r²SCAN predicts that CuFeSb$_{2}$Te$_{2}$ [Pmc2$_{1}$, No. 26] (remark: not the ground state) has a density of states N(E) averaged over approximately E$_{F}$ ± 0.4 eV of 0.256 states/eV per atom, a spin polarization near the Fermi level of -52.32 %, a Voigt–Reuss–Hill shear modulus of 20.67 GPa, a Young's modulus E in the Hill approximation of 54.41 GPa, a highest phonon frequency at q = 0 for the cell used in the calculation of 211.7 1/cm and a largest local magnetic moment (spin contribution) of 2.889 μB.
HSE06 gives F_O (site 8 of 8) in Ti2NbHfO8 [Pmm2] (1 in 16) a substitutional energy of 0.10 eV.
r²SCAN+rVV10 gives the (010) surface of Mn$_{2}$SrF$_{6}$ [C2/m, No. 12] (8.1 Å thin film) (remark: not the ground state; doubtful: it includes the strain energy of another functional's geometry) a specific surface energy of 0.54 J/m².
BEEF-vdW predicts that the (001) surface of IrZr$_{2}$P [P2$_{1}$/m, No. 11] (14.1 Å thin film) (remark: doubtful: it includes the strain energy of another functional's geometry) has a specific surface energy of 1.85 J/m².
PET-MAD-S 1.6 (machine-learned potential) gives CdCa$_{2}$PAs [Cmc2$_{1}$, No. 36] a Debye temperature from elastic wave velocities of 321.6 K.
LDA predicts that a free-standing 2D crystal of CrAgO$_{3}$F [C2/m, No. 12] (2-layer) has an EA of 6.01 eV.
PBEsol gives Cd substituting for Lu in M'-LuTaO4 [P2/c] (1 in 4) a substitutional energy of 8.53 eV.
rMGGAC predicts that a (100) thin film of IrPTe (around 10 Å in thickness, indices relative to the ordered structure's axes, outermost Te exchanged for S) has an electron work function of 4.89 eV.